At the r2SCAN meta-GGA level, YNi4B4 in P42/nmc shows a formation energy of -0.45 eV per atom.
According to r2SCAN meta-GGA, NaCd4As3 in P4/mmm has a formation energy of -0.23 eV per atom.
At the r2SCAN meta-GGA level, Li5TlB4 in P-3m1 shows a formation energy of -0.15 eV per atom.
At the r²SCAN+rVV10 level, HfNF in Pmmn shows a formation energy of -2.81 eV per atom.